First-principles data

YFeNi4Se8 (F-43m), at 3 GPa
functional: PBE
volume: 20 Å³/atom